First-principles data

Task: estimate the r²SCAN result for TlTh$_2$ in I4/mcm.
Answer: density 11.84 g/cm³, energy above competing phases 3 meV/atom, cohesive energy 4.82 eV/atom and states at Fermi level 0.84 per eV per atom

Q: What does r²SCAN give for Mg2GeO4 in Fd-3m?
A: The density is 4.39 g/cm³ and the cohesive energy is 5.23 eV/atom.
In experiments on Mg2GeO4 (Fd-3m), the density is 4.38 g/cm³ (spinel).

Q: What does r²SCAN give for InCdLu in P-62m?
A: The volume is 23.8 Å³ per atom.

Task: estimate the r²SCAN result for ThNiSn in F-43m.
Answer: density 9.63 g/cm³, energy above competing phases -107 meV/atom and cohesive energy 5.35 eV/atom

Q: What does rev-vdW-DF2 give for Ga$_2$HTe$_2$Cl in Cm?
A: The formation energy is -0.43 eV per atom.

Task: estimate the r²SCAN+D4 result for HCl in P4/nmm.
Answer: field gradient Vzz at Cl 31.92 10²¹ V/m², asymmetry η of the gradient at Cl 0.00, quadrupole resonance frequency of ³⁵Cl 31.53 MHz and quadrupole coupling of ³⁵Cl 63.05 MHz

Q: What does r²SCAN give for ZnSrOSe in P6$_3$mc (remark: without LO-TO splitting)?
A: The highest zone-center phonon frequency is 604 cm⁻¹.

Q: What does r²SCAN give for GaInBa$_2$O$_5$ in Imma?
A: The ratio of the lattice thermal conductivity in r2SCAN at 300 K in the best direction to that in the worst is 1.9, the lattice thermal conductivity in r2SCAN at 300 K in the worst direction is 1.28 W/(m K), the mean width of the phonons, as a share of their frequency, in r2SCAN at 300 K is 5.3 %, the lattice thermal conductivity in its best direction at 300 K by the Boltzmann equation in r2SCAN is 2.43 W/(m K), the free path beyond which half of the heat is carried at 300 K by the Boltzmann equation in r2SCAN is 2.6 nm and the mean lattice thermal conductivity with one isotope of each element at 300 K by the Boltzmann equation in r2SCAN is 1.73 W/(m K).

Task: estimate the LDA result for YP$_2$O$_6$F in I2$_1$2$_1$2$_1$.
Answer: electronic permittivity 2.72, lowest optical vibration at Γ 25 cm⁻¹ and highest vibration at Γ, with the longitudinal shift 1362 cm⁻¹

Q: What does r²SCAN give for RbTaB6O12 in R-3c?
A: The density is 3.67 g/cm³, the energy above competing phases is 24 meV/atom and the cohesive energy is 6.67 eV/atom.

Task: estimate the r²SCAN result for Sc3CuC4 in Immm.
Answer: net magnetic moment 0.00 μB per atom

Q: What does linear response in PBEsol give for Nb$_2$LiN$_3$ in Immm?
A: The electron-phonon coupling λ is 1.26.